Formula  Case  Theory  Remark  Ionisation energy (from the bulk band edge, polarization's positive face) [eV]  Ionisation energy (from the bulk band edge, polarization's negative face) [eV]
freestanding (101)-oriented Hf₀.₅Zr₀.₅O₂ thin film 8 cation layers thick, cut from the ferroelectric orthorhombic Pca2_1 phase  polar axis c, Hf and Zr in alternate planes, with 3 × (O added as a peroxide) on each face per 37 Å² cell  one-shot HSE06 on r²SCAN+rVV10 orbitals and geometries  this method missed its lab check; the k-mesh can miss a band edge  7.94  9.85